DFT results

At the r2SCAN level, MnPtAu6 (C2/m) shows a states at Fermi level with spin-orbit coupling of 0.35 per eV per atom.
At the r2SCAN level, CaAu4In5 (C2/m) shows a states at Fermi level with spin-orbit coupling of 0.36 per eV per atom.
At the r2SCAN level, HfWCr4 (F-43m) shows a states at Fermi level with spin-orbit coupling of 0.82 per eV per atom and a cohesive energy with spin-orbit coupling of 4.42 eV/atom.
At the r²SCAN+rVV10 level, Ta2NiTeSe4 (Cmcm) shows a states at Fermi level with spin-orbit coupling of 0.22 per eV per atom.